DFT results

compound & space group & theory & result \\
\hline
HfTa2Nb2W12Os2 & C2/m & DFT-r2SCAN & formation energy -0.17 eV per atom \\
(310) ordered Hf$_{0.2}$Ti$_{0.8}$N surface & I4/m & DFT-r2SCAN & work function 2.57 eV \\